Simulation summary

r²SCAN+rVV10//rev-vdW-DF2 run on reaction CH3CH2OH* → CH3CHOH* + H* on Ru(0001) precovered with 1.3 hfac per nm², 1.59 nm² cell, hfac: hexafluoroacetylacetonate (remark: the same calculation in rev-vdW-DF2 missed its lab check on clean surfaces' barriers) finished: activation energy (Ea) relative to the adsorbed reactant state = 0.83 eV, Ea,rev (from separately adsorbed products) = 0.85 eV
rev-vdW-DF2 run on the reaction Rh(CH3C(O)CHC(CH2)O)(CO)2* → Rh(CO)2* + CH3C(O)CHC(CH2)O* on Rh(100) (remark: this method missed its lab check) finished: activation energy (Ea) relative to the adsorbed reactant state = 0.44 eV
r²SCAN+rVV10//rev-vdW-DF2 run on splitting of adsorbed CO into adsorbed carbon and oxygen atoms on the molybdenum (110) surface already carrying 6.2 bromine atoms per square nanometer, supercell area of 1.12 nm² (remark: the same calculation in rev-vdW-DF2 missed its lab check on clean surfaces' barriers; the barrier may be too high, as the path starts above the reactants' lowest state) finished: activation energy (Ea) relative to the adsorbed reactant state = 1.04 eV, Ea,rev (from separately adsorbed products) = 2.73 eV, transition-state energy relative to that on the clean surface, both referenced to the gas phase = 0.30 eV
r²SCAN+rVV10//rev-vdW-DF2 run on the reaction Al(N(CH3)2)2(acac)* → Al(N(CH3)2)(acac)* + N(CH3)2* on Al-terminated Ni2Al3(10-11), acac: acetylacetonate (remark: the same calculation in rev-vdW-DF2 missed its lab check) finished: activation energy (Ea) relative to the adsorbed reactant state = 0.63 eV, energy of the activated complex relative to the reactant in the gas phase = -3.22 eV
rev-vdW-DF2 run on the reaction Ru(EtCp)2* → Ru(EtCp)* + (EtCp)* on Al/Ru-terminated RuAl(110) (remark: this method missed its lab check; the saddle is mainly another motion than the bond's breaking) finished: activation energy (Ea) relative to the adsorbed reactant state = 1.91 eV, energy of the activated complex relative to the reactant in the gas phase = 0.61 eV
optB88-vdW//rev-vdW-DF2 run on the reaction Ni(dmap)2* → Ni(dmap)* + dmap* on Ni/Si-terminated NiSi(111) precovered with 2.6 H per nm², 1.54 nm² cell, dmap: 1-dimethylamino-2-propoxide (remark: the same calculation in rev-vdW-DF2 missed its lab check on clean surfaces' barriers) finished: activation energy (Ea) relative to the adsorbed reactant state = 0.29 eV, energy of the activated complex relative to the reactant in the gas phase = -3.85 eV
optB88-vdW//rev-vdW-DF2 run on elementary step NH2* + * → NH* + H* on Ir(100) (remark: the same calculation in rev-vdW-DF2 missed its lab check) finished: activation energy (Ea) relative to the adsorbed reactant state = 1.30 eV
RPBE//rev-vdW-DF2 run on Al(iPr-amd)(CH3)(ads) → Al(CH3)(ads) + iPr-amd(ads) on NiAl(100) with Al termination, iPr-amd: N,N'-diisopropylacetamidinate (remark: DFT didn't follow the whole path) finished: activation energy (Ea) relative to the adsorbed reactant state = 0.86 eV
RPBE//rev-vdW-DF2 run on surface step CH3CCHCCH2* → CH2CCH* + CH3C* on aluminum/copper-terminated θ-CuAl2(101) (remark: the surface itself rearranges; a much lower path may exist) finished: activation energy (Ea) relative to the adsorbed reactant state = 1.98 eV
rev-vdW-DF2 run on reaction Co(tmeda)Cl2* → CoCl2* + tmeda* on Si-terminated CoSi2(111), tmeda: tetramethylethylenediamine (remark: this method missed its lab check) finished: activation energy (Ea) relative to the adsorbed reactant state = 0.65 eV
RPBE//rev-vdW-DF2 run on reaction SiH2I2* → SiH2I* + I* on Si-terminated MnP-type RhSi(011) (axes b < a < c) precovered with 4.4 PF3 per nm², supercell area of 1.58 nm² (remark: the reactant is unbound in this method, so this means little) finished: activation energy (Ea) relative to the adsorbed reactant state = 2.33 eV
RPBE//rev-vdW-DF2 run on surface reaction SiHI2_ads → SiI2_ads + H_ads on C54-type TiSi2(131) terminated by both Si and Ti atoms (axis convention a < b < c) (remark: a lower path, on which other bonds change too, may exist) finished: activation energy (Ea) relative to the adsorbed reactant state = 1.07 eV
optB88-vdW//rev-vdW-DF2 run on CH2CHCHC* → CHCHCHC* + H* on Si-terminated HfSi(210) (b < c < a) (remark: the same calculation in rev-vdW-DF2 missed its lab check) finished: activation energy (Ea) relative to the adsorbed reactant state = 1.09 eV
rev-vdW-DF2 run on decomposition of surface-bound BHOC(CH3)(CHC(CH3)(O)) to adsorbed acetylacetonate and adsorbed BH on platinum (111), acac: acetylacetonate (remark: this method missed its lab check) finished: activation energy (Ea) relative to the adsorbed reactant state = 1.07 eV